BiSbSe2Te (R3m), nanosheet, 1L nanosheet by r2SCAN+D3(BJ) => mean NN distance 2.896 Å, separation of the outermost nuclei along the surface normal 7.219 Å, lattice parameter a 4.155 Å
Ti2MoC3(001) surface (Pnma), 9.1-Å-thick slab by r2SCAN meta-GGA => mean NN distance 2.080 Å, slab thickness between the outermost nuclei 7.776 Å, shortest interatomic distance 1.984 Å